Calculated properties

amorphous Al2O3 with 7.2 OH per nm², surface Al atom (bonded to 6 O; 3.5 Å below the adsorbate-free surface's top heavy atom) beside intact adsorbed CH2, coverage 0.90 per nm² / r2SCAN ΔSCF on r2SCAN+rVV10 geometries (remark: one small patch, and a learned potential made the glass; the surface is metastable, as it has a lower form; at best metastable, as a reacted form is lower; a bond of the surface opens) / Al 2p3/2 binding energy shift relative to the substrate peak -0.02 eV / initial-state part of BE(Al 2p3/2) − BE(substrate Al 2p3/2) -0.11 eV / core-hole screening contribution to the Al 2p3/2 BE shift relative to the substrate signal 0.09 eV